Calculated properties

Task: estimate the DLPNO-CCSD(T)/CBS//B3LYP-D4 plus ωB97M-V/SMD solvation result for the oxidative attack of aqueous HO$_{2}$⁻ on the Ge–Si bond of the GeH$_{2}$(OH)–SiH$_{3}$ cluster model of SiGe (3 extra explicit H2O, [etchant] = 1 M, multistep oxidation pathway) (remark: this method missed its lab check; ωB97M-V's barriers for Ge and SiGe are far above those from measured etch rates).
Answer: Gibbs free energy of activation ΔG‡ at 25 °C for the greatest climb from the reactants or any previously reached minimum 36.3 kJ mol⁻¹ and decadic logarithm of the Eyring–Polanyi rate per bond in s⁻¹ at 25 °C with etchant at 1 mol dm⁻³ 6.4

Q: What does r2SCAN-D4/SMD//B3LYP-D4 give for rupture of the silicon–carbon bond of the low-k organosilicate model compound SiF$_{3}$-CH$_{3}$ by the HF$_{2}$⁻ anion in an aqueous medium (explicit solvation by 6 further H2O, 1 mol dm⁻³ etchant, by an associative mechanism) (remark: this method missed its lab check)?
A: The Gibbs free energy of activation ΔG‡ at 25 °C for the greatest climb from the reactants or any previously reached minimum is 99.2 kJ mol⁻¹ and the decadic logarithm of the Eyring–Polanyi rate per bond in s⁻¹ at 25 °C with etchant at 1 mol dm⁻³ is -4.6.

Q: What does r2SCAN-D4/SMD//B3LYP-D4 give for the aqueous cleavage of the Ge-Sn bond of GeH3-SnH3 (a cluster model of GeSn) by OH⁻ (3 further explicit waters, etchant at 1 mol/L, direct path with no adduct) (remark: this method missed its lab check)?
A: The Gibbs free energy of activation ΔG‡ at 25 °C for the greatest climb from the reactants or any previously reached minimum is 88.9 kJ mol⁻¹ and the decadic logarithm of the Eyring–Polanyi rate per bond in s⁻¹ at 25 °C with etchant at 1 mol dm⁻³ is -2.8.

Task: estimate the PBE0-D3(BJ)/SMD//B3LYP-D4 result for the aqueous cleavage of the Si-O bond of Si(OSiH3)2(OCH3)-OSiH3 (a cluster model of SiO2) by acid hydrolysis with H3O⁺ (3 further explicit waters, etchant at 1 mol/L, associative path) (remark: this method missed its lab check; probably too high, as the hydronium must stay beside the bond).
Answer: Gibbs free energy of activation ΔG‡ at 25 °C for the greatest climb from the reactants or any previously reached minimum 89.2 kJ mol⁻¹ and decadic logarithm of the Eyring–Polanyi rate per bond in s⁻¹ at 25 °C with etchant at 1 mol dm⁻³ -2.8

Task: estimate the LC-ωPBE-D3(BJ)/SMD//B3LYP-D4 result for the aqueous cleavage of the Si-O bond of Si(OH)-O at a corner of the prism Si6O9, on the edge between its two triangles, whose other corners bear H (a cluster model of SiO2) by HF2⁻ (microsolvated by 3 extra waters, 1 mol/L etchant, associative route, not the most favorable path found) (remark: this method missed its lab check).
Answer: Gibbs free energy of activation ΔG‡ at 25 °C for the greatest climb from the reactants or any previously reached minimum 62.6 kJ mol⁻¹

Task: estimate the PBE0-D3(BJ)/SMD//B3LYP-D4 result for the aqueous cleavage of the Si-Cl bond of Si(OSiH3)(OH)2-Cl (a cluster model of SiO2 with leftover Cl) by acid hydrolysis with H3O⁺ (explicit solvation by 3 further H2O, 1 mol dm⁻³ etchant, by an associative mechanism) (remark: this method missed its lab check; probably too high, as the hydronium must stay beside the bond).
Answer: Gibbs free energy of activation ΔG‡ at 25 °C for the greatest climb from the reactants or any previously reached minimum 61.8 kJ mol⁻¹ and decadic logarithm of the Eyring–Polanyi rate per bond in s⁻¹ at 25 °C with etchant at 1 mol dm⁻³ 2.0

Q: What does r2SCAN-D4/SMD//B3LYP-D4 give for the aqueous cleavage of the Si-N bond of SiH2(NH2)-NHSiH3 (a cluster model of hydrogen-rich nitride or polysilazane) by water (helped by H3PO4) (3 further explicit waters, etchant at 1 mol/L, associative path) (remark: this method missed its lab check; probably overstates the barrier, as another protonated group would leave first; ωB97M-V's Si-N barriers are far below those from measured etch rates)?
A: The Gibbs free energy of activation ΔG‡ at 25 °C for the greatest climb from the reactants or any previously reached minimum is 30.6 kJ mol⁻¹ and the decadic logarithm of the Eyring–Polanyi rate per bond in s⁻¹ at 25 °C with etchant at 1 mol dm⁻³ is 7.4.

Q: What does PBE0-D3(BJ)/SMD//B3LYP-D4 give for the hydrolytic splitting of the silicon–oxygen bond of Si(OCH$_{2}$CH$_{3}$)$_{3}$-OCH$_{2}$CH$_{3}$ with water as solvent (alternative direct route with no adduct rather than the lowest route found, in neat water with 3 additional explicit waters) (remark: this method missed its lab check)?
A: The Gibbs free energy of activation ΔG‡ at 25 °C for the greatest climb from the reactants or any previously reached minimum is 98.8 kJ mol⁻¹.